First-principles data

Task: estimate the PBEsol result for Ti₂Pt₆Cu₃Ag (space group Cm, #8).
Answer: calculated energy band gap 0.00 eV